First-principles data

[DFT-r2SCAN] Y4PtGa3 intermetallic (Imm2, #44), 0.5 GPa: near-Fermi-level density of states (DOS, window half-width ≈ 0.2 eV) = 0.613 states/eV per atom
[PBEsol+U] SrCo3O4 (Cmmm): near-Fermi-level density of states (DOS, window half-width ≈ 0.2 eV) = 0.463 states/eV per atom, spin polarization around the Fermi energy = -76.45 %, highest spin moment of any atom = 2.736 Bohr magnetons
[mTASK] MgY2 intermetallic (I4/mmm, #139), +2.25% (100) biaxial strain: near-Fermi-level density of states (DOS, window half-width ≈ 0.2 eV) = 0.875 states/eV per atom, mean Fermi velocity ⟨v_F⟩ = 3.081 10⁵ m/s
[optPBE-vdW] ScNi2 (Fd-3m): near-Fermi-level density of states (DOS, window half-width ≈ 0.2 eV) = 0.749 states/eV per atom
[DFT-r2SCAN] Sc2Cu2Al2InSn (Cmmm, #65), +2.25% (100) biaxial strain: near-Fermi-level density of states (DOS, window half-width ≈ 0.2 eV) = 0.416 states/eV per atom, mean biaxial stress (tension positive) = 3.268 GPa
[DFT-HSE06] MnSn2 (manganese distannide) (I4/mcm, #140), +2.4% (110) biaxial strain: near-Fermi-level density of states (DOS, window half-width ≈ 0.2 eV) = 0.386 states/eV per atom, spin polarization around the Fermi energy = -21.00 %, highest spin moment of any atom = 4.104 Bohr magnetons [experiment: unstrained MnSn2 (I4/mcm): ordered moment 2.33 μB (for Mn)]
[DFT-HSE06] cadmium lanthanum gold telluride (Cd2LaAuTe4) (P2/m, #10): near-Fermi-level density of states (DOS, window half-width ≈ 0.2 eV) = 0.065 states/eV per atom
[DFT-PBEsol] Ti3MoC3N (R3m, #160): near-Fermi-level density of states (DOS, window half-width ≈ 0.2 eV) = 0.371 states/eV per atom, G_VRH = 206.8 GPa, Hill Young's modulus E_H = 504.1 GPa, stiffness matrix element C11 = 569.5 GPa, stiffness matrix element C12 = 148.4 GPa, stiffness matrix element C13 = 179.5 GPa
[DFT-HSE06] HfMnAu6 intermetallic (C2/m, #12), +1.2% [010] uniaxial strain: near-Fermi-level density of states (DOS, window half-width ≈ 0.2 eV) = 0.271 states/eV per atom, spin polarization around the Fermi energy = 2.60 %, highest spin moment of any atom = 4.616 Bohr magnetons, E(ε) − E(0) = 0.543 meV per atom, uniaxial stress (+ tensile, − compressive) = 0.782 GPa
[DFT (LDA)] Ca2Pt2Hg intermetallic (Immm, #71): near-Fermi-level density of states (DOS, window half-width ≈ 0.2 eV) = 0.427 states/eV per atom
[DFT-HSE06] NbW2Te6 (Cm): near-Fermi-level density of states (DOS, window half-width ≈ 0.2 eV) = 0.378 states/eV per atom
[DFT-PBEsol] Mo4AuGeC2 (P-6m2, #187), under uniaxial strain of -2.4% in the [11-20] direction, other dimensions fixed: near-Fermi-level density of states (DOS, window half-width ≈ 0.2 eV) = 0.582 states/eV per atom, E(ε) − E(0) = 9.021 meV per atom, uniaxial stress (+ tensile, − compressive) = -9.158 GPa
[DFT-HSE06] Zn2GaAl intermetallic (C2/m, #12), -1.2% (001) biaxial strain (remark: doubtful: it relaxed to a cell whose proportions differ from the given one's by over 8%): near-Fermi-level density of states (DOS, window half-width ≈ 0.2 eV) = 0.276 states/eV per atom, mean Fermi velocity ⟨v_F⟩ = 14.80 10⁵ m/s, E(ε) − E(0) = 2.595 meV per atom, mean biaxial stress (tension positive) = -2.141 GPa
[DFT-HSE06] silver copper iodide (AgCu2I4) (P-42m, #111), +2% (110) biaxial strain, out-of-plane dimension fixed: near-Fermi-level density of states (DOS, window half-width ≈ 0.2 eV) = 0.617 states/eV per atom
[DFT-HSE06] SrCu intermetallic (I4/mmm, #139): near-Fermi-level density of states (DOS, window half-width ≈ 0.2 eV) = 0.361 states/eV per atom, ΔE relative to P63/mmc = 89.43 meV per atom
[DFT-PBEsol] Zr4Ir2Co intermetallic (R-3m, #166), +1% (0001) biaxial strain: near-Fermi-level density of states (DOS, window half-width ≈ 0.2 eV) = 0.720 states/eV per atom, spin polarization around the Fermi energy = 20.13 %, highest spin moment of any atom = 0.926 Bohr magnetons, E(ε) − E(0) = 1.850 meV per atom, mean biaxial stress (tension positive) = 1.685 GPa